[r2SCAN+SOC] LuCuS2 [No. 156], holes: absolute Seebeck coefficient S(T = 600 K) at doping level N = 1e+18 cm⁻³ = 646 μV/K, absolute Seebeck coefficient S(T = 600 K) at doping level N = 1e+19 cm⁻³ = 449 μV/K, absolute Seebeck coefficient S(T = 600 K) at doping level N = 1e+20 cm⁻³ = 262 μV/K, absolute Seebeck coefficient S(T = 600 K) at doping level N = 1e+21 cm⁻³ = 119 μV/K